Calculated properties

| Crystal | Case | Functional | Remark | Result |
|---|---|---|---|---|
| a-InGaO (In:Ga = 1:1) | In atom (bonded to 5 O and 1 H; to 5 O without the defect; 2.23 Å from the defect) at interstitial H (charge -1; as H on metal; nearest metals In at 1.8 Å, In at 2.2 Å, In at 2.5 Å, Ga at 3.0 Å and Ga at 3.2 Å) | HSE06 on r2SCAN geometries | such values missed their lab check, which had only other elements; a learned potential made the glass; usually not the lowest form at this charge | quadrupole coupling C_Q of ¹¹⁵In 283 MHz |
| amorphous In-Ga-Zn oxide (In:Ga:Zn = 3:2:1) | In atom (bonded to 5 O at 2.08 to 2.18 Å), defect-free, quenched sample 3 | LAK on r2SCAN geometries | such values missed their lab check, which had only other elements; a learned potential made the glass | quadrupole coupling C_Q of ¹¹⁵In 153 MHz |
| a-InZnO (In:Zn = 5:1) | In atom (bonded to 5 O; to 6 O without the defect; 1.81 Å from the defect) at an O vacancy (charge +2; the missing O was bonded to 4 In; nearest metals In at 1.8 Å, In at 2.4 Å, In at 2.9 Å, In at 3.0 Å and Zn at 3.2 Å) | HSE06 on r2SCAN geometries | such values missed their lab check, which had only other elements; a learned potential made the glass | quadrupole coupling C_Q of ¹¹⁵In -209 MHz |
| a-InGaO (In:Ga = 2:1) | In atom (bonded to 6 O; 3.90 Å from the defect) at an O vacancy (charge +2; the missing O was bonded to 3 Ga; nearest metals Ga at 2.2 Å, Ga at 2.5 Å, Ga at 2.6 Å, Ga at 2.8 Å and Ga at 3.1 Å) | r2SCAN | such values missed their lab check, which had only other elements; a learned potential made the glass; the structure isn't a minimum in HSE06; the sign means little, as η is near 1 | quadrupole coupling C_Q of ¹¹⁵In -185 MHz; field-gradient asymmetry η 0.95 |
| reduced-density amorphous InGaZnO4 (ρ = 5.24 g cm⁻³) | In atom (bonded to 6 O; 2.91 Å from the defect) at an O vacancy with one H 2.4 Å away (charge -1; as H on metal; the missing O was bonded to 1 Ga and 2 Zn; the metals nearest to the vacant site are Zn at 1.5 Å, Ga at 1.6 Å, Zn at 1.6 Å, Zn at 3.5 Å and Ga at 3.6 Å) | LAK on r2SCAN geometries | such values missed their lab check, which had only other elements; a learned potential made the glass; metals trap two of the electrons, and in HSE06 such forms are almost never as stable as charge +1 | quadrupole coupling C_Q of ¹¹⁵In 201 MHz |
| amorphous oxide with a metal composition of In:Ga:Zn = 3:1:2 | In atom (bonded to 6 O; 3.96 Å from the defect) at interstitial H (charge +1; as a hydroxyl; nearest metals In at 2.5 Å, Ga at 2.5 Å, In at 2.6 Å, In at 2.7 Å and Zn at 2.8 Å) | LAK on r2SCAN geometries | such values missed their lab check, which had only other elements; a learned potential made the glass | quadrupole coupling C_Q of ¹¹⁵In -264 MHz |
| amorphous In2O3 | In atom (bonded to 5 O; 3.43 Å from the defect) at an O vacancy (charge 0; the missing O was bonded to 4 In; nearest metals In at 2.0 Å, In at 2.2 Å, In at 2.5 Å, In at 2.5 Å and In at 3.4 Å) | HSE06 on r2SCAN geometries | such values missed their lab check, which had only other elements; a learned potential made the glass; it may ionize in a larger cell | quadrupole coupling C_Q of ¹¹⁵In 275 MHz |
| amorphous In-Ga-Zn oxide (In:Ga:Zn = 4:2:3) | In atom (bonded to 4 O; to 5 O without the defect; 2.28 Å from the defect) at an O vacancy with one H 2.2 Å away (charge -1; as H on metal; the missing O was bonded to 2 In and 2 Ga; the metals nearest to the vacant site are In at 1.5 Å, Zn at 1.7 Å, In at 2.3 Å, Ga at 2.8 Å and Ga at 3.7 Å) | HSE06 on r2SCAN geometries | such values missed their lab check, which had only other elements; a learned potential made the glass; metals trap two of the electrons, and in HSE06 such forms are almost never as stable as charge +1 | quadrupole coupling C_Q of ¹¹⁵In -222 MHz |